HSE06 hybrid DFT gives the complex formed by a substitutional Al dopant and a substitutional Mg dopant in cubic diamond (C) (charge +1, spin 1, about C3v symmetry, nucleus: C with 4 C at 1.53 to 1.55 Å, 2.38 Å from the atom with the most spin, mean of 3 alike) an isotropic HFCC for ¹³C of 11.2 MHz, a dipolar part of the ¹³C hyperfine interaction, (A∥ − A_iso)/2 of 2.20 MHz, a N↑ − N↓ in the atom's Voronoi cell of 0.031 electrons, a s-orbital spin population in the atom's PAW sphere of 0.004 electrons and a PAW-sphere p spin population of the atom of 0.021 electrons. r2SCAN on HSE06 geometries predicts that a substitutional Au impurity at the Si site in 4H-SiC (4H polytype, charge -2, spin 1/2, on the hexagonal site of Si, about Cs symmetry, nucleus: C with 3 Si at 1.81 to 1.84 Å and 1 Au at 2.14 Å, 2.14 Å from the atom with the most spin, mean of 2 alike) (remark: in a test radical the isotropic part was over 25% off the all-electron value) has an isotropic HFCC for ¹³C of 40.8 MHz and a dipolar part of the ¹³C hyperfine interaction, (A∥ − A_iso)/2 of 23.1 MHz.